First-principles data

[rSCAN] ordered Hf0.5Ti0.5Ru (space group P4/mmm): electronic DOS in a window of about ±0.2 eV centered on the Fermi energy = 0.223 states/eV per atom
[r²SCAN+D3(BJ)] V3Te2 (space group I4/mmm): electronic DOS in a window of about ±0.2 eV centered on the Fermi energy = 0.709 states/eV per atom, GH = 32.84 GPa, E_VRH = 84.64 GPa, elastic stiffness coefficient c11 = 180.1 GPa, elastic stiffness coefficient c12 = 78.74 GPa, elastic stiffness coefficient c13 = 19.02 GPa
[WC] Ti4RhPd (space group P4/mmm): electronic DOS in a window of about ±0.2 eV centered on the Fermi energy = 0.676 states/eV per atom
[HSE06 hybrid DFT] Hf4Nb3 (space group I4/mmm): electronic DOS in a window of about ±0.2 eV centered on the Fermi energy = 1.209 states/eV per atom
[HSEsol] Pd2P (space group Fm-3m): electronic DOS in a window of about ±0.2 eV centered on the Fermi energy = 0.510 states/eV per atom, mean Fermi velocity ⟨vF⟩ = 7.762 10⁵ m/s
[r2SCAN meta-GGA] antiperovskite Gd3AlC: electronic DOS in a window of about ±0.2 eV centered on the Fermi energy = 0.496 states/eV per atom, near-EF spin polarization = -31.37 %, maximum spin magnetic moment on a single atom = 7.016 μ_B
[r2SCAN meta-GGA] Mo2RhPt (space group Pmmm): electronic DOS in a window of about ±0.2 eV centered on the Fermi energy = 0.714 states/eV per atom, mean Fermi velocity ⟨vF⟩ = 4.514 10⁵ m/s
[r2SCAN meta-GGA] TiGeSi (space group Fdd2): electronic DOS in a window of about ±0.2 eV centered on the Fermi energy = 0.341 states/eV per atom, Drude plasma energy ħω_p averaged over directions = 5.144 eV, direction-averaged ρλ = 13.16 10⁻¹⁶ Ω m²
[LAK] ScPdAgZn (space group F-43m): electronic DOS in a window of about ±0.2 eV centered on the Fermi energy = 0.538 states/eV per atom, mean Fermi velocity ⟨vF⟩ = 6.259 10⁵ m/s
[DFT-LDA] WTi4 (space group C2/m): electronic DOS in a window of about ±0.2 eV centered on the Fermi energy = 1.441 states/eV per atom
[OFR2] AlZr4InC2 (space group P-6m2), on the lattice of MgZr4InC2: electronic DOS in a window of about ±0.2 eV centered on the Fermi energy = 0.309 states/eV per atom
[r2SCAN meta-GGA] Ti4VC4 (space group I4/m): electronic DOS in a window of about ±0.2 eV centered on the Fermi energy = 0.554 states/eV per atom
[r²SCAN+rVV10] Zr4PdHg (space group P4/mmm): electronic DOS in a window of about ±0.2 eV centered on the Fermi energy = 0.722 states/eV per atom
[r²SCAN+rVV10] MoRu4Co (space group R3), (0001)-plane biaxial strain: +1.6%, cell clamped out of plane: electronic DOS in a window of about ±0.2 eV centered on the Fermi energy = 1.184 states/eV per atom, strain energy = 15.14 meV atom⁻¹, average in-plane stress (σxx + σyy)/2 (tensile > 0) = 10.91 GPa
[optB88-vdW] ReB2-type RuB2 (space group P6_3/mmc): electronic DOS in a window of about ±0.2 eV centered on the Fermi energy = 0.388 states/eV per atom
[MS2] Pd6InSb (space group P-6m2): electronic DOS in a window of about ±0.2 eV centered on the Fermi energy = 0.386 states/eV per atom
[WC] ScAuAg (space group I4mm), +1% uniaxial strain along [110]: electronic DOS in a window of about ±0.2 eV centered on the Fermi energy = 0.383 states/eV per atom, mean Fermi velocity ⟨vF⟩ = 5.369 10⁵ m/s
[r2SCAN meta-GGA] Ti2WNi (space group P4/mmm): electronic DOS in a window of about ±0.2 eV centered on the Fermi energy = 0.853 states/eV per atom, mean Fermi velocity ⟨vF⟩ = 3.540 10⁵ m/s, Drude plasma energy ħω_p averaged over directions = 4.886 eV, free-carrier plasma energy in the ab plane = 5.293 eV, c-axis unscreened plasma energy = 3.948 eV, direction-averaged ρλ = 8.889 10⁻¹⁶ Ω m²
[DFT-LDA] CoCuAl (space group I4mm), uniaxial [110] strain of -3.6%: electronic DOS in a window of about ±0.2 eV centered on the Fermi energy = 0.567 states/eV per atom, mean Fermi velocity ⟨vF⟩ = 3.482 10⁵ m/s
[MS-B86bl] La2PtMgN (space group P4/mmm): electronic DOS in a window of about ±0.2 eV centered on the Fermi energy = 0.486 states/eV per atom
[r²SCAN+rVV10] V2Co3Ni (space group Cmmm), pressure: 10 GPa: electronic DOS in a window of about ±0.2 eV centered on the Fermi energy = 1.066 states/eV per atom
[r2SCAN meta-GGA] V2Pt3Zn (space group P4/mmm), uniaxial [001] strain of -0.75%: electronic DOS in a window of about ±0.2 eV centered on the Fermi energy = 0.574 states/eV per atom, strain energy = 0.630 meV atom⁻¹, applied uniaxial stress (σ > 0 for tension) = -1.868 GPa
[HSE06 hybrid DFT] HfMoSi (space group P-62m): electronic DOS in a window of about ±0.2 eV centered on the Fermi energy = 0.696 states/eV per atom, GH = 92.41 GPa, E_VRH = 239.3 GPa, elastic stiffness coefficient c11 = 309.0 GPa, elastic stiffness coefficient c12 = 129.0 GPa, elastic stiffness coefficient c13 = 152.3 GPa
[WC] Nb4PdAg (space group Cmmm), on the lattice of Zr4PdAg: electronic DOS in a window of about ±0.2 eV centered on the Fermi energy = 1.878 states/eV per atom
[DFT (PBEsol)] ordered SrZn2Al0.5Ga0.5Ge (space group Amm2): electronic DOS in a window of about ±0.2 eV centered on the Fermi energy = 0.236 states/eV per atom
[HSE06 hybrid DFT] Ru2FePd5 (space group I4/mmm) (remark: not the ground state): electronic DOS in a window of about ±0.2 eV centered on the Fermi energy = 0.459 states/eV per atom, near-EF spin polarization = -50.85 %, maximum spin magnetic moment on a single atom = 3.820 μ_B
[r2SCAN meta-GGA] Mg2ScAg (space group P4mm): electronic DOS in a window of about ±0.2 eV centered on the Fermi energy = 0.503 states/eV per atom, mean Fermi velocity ⟨vF⟩ = 5.305 10⁵ m/s, Drude plasma energy ħω_p averaged over directions = 4.610 eV, free-carrier plasma energy in the ab plane = 4.614 eV, c-axis unscreened plasma energy = 4.604 eV, direction-averaged ρλ = 14.27 10⁻¹⁶ Ω m²
[r2SCAN meta-GGA] ZrNi2Si2 (space group I4/mmm): electronic DOS in a window of about ±0.2 eV centered on the Fermi energy = 0.547 states/eV per atom, Drude plasma energy ħω_p averaged over directions = 5.373 eV, free-carrier plasma energy in the ab plane = 4.659 eV, c-axis unscreened plasma energy = 6.574 eV, direction-averaged ρλ = 9.586 10⁻¹⁶ Ω m², in-plane ρλ product = 11.74 10⁻¹⁶ Ω m²
[DFT (PBEsol)] TiRhPdCu (space group Pmmm): electronic DOS in a window of about ±0.2 eV centered on the Fermi energy = 0.243 states/eV per atom, mean Fermi velocity ⟨vF⟩ = 3.428 10⁵ m/s, GH = 95.74 GPa, E_VRH = 249.4 GPa, Drude plasma energy ħω_p averaged over directions = 2.706 eV, direction-averaged ρλ = 33.63 10⁻¹⁶ Ω m²
[DFT-LDA] Ta2AuAl (space group P4/mmm): electronic DOS in a window of about ±0.2 eV centered on the Fermi energy = 0.519 states/eV per atom, mean Fermi velocity ⟨vF⟩ = 4.290 10⁵ m/s
[HSE12s] Y4SbS3 (space group I4/mmm) (remark: doubtful: the average over energy may be far from the value at the Fermi level itself, and can even change the other way): electronic DOS in a window of about ±0.2 eV centered on the Fermi energy = 0.373 states/eV per atom
[vdW-DF] HfTaNbC3 (space group P3m1), +1.2% biaxial strain in the (11-20) plane: electronic DOS in a window of about ±0.2 eV centered on the Fermi energy = 0.293 states/eV per atom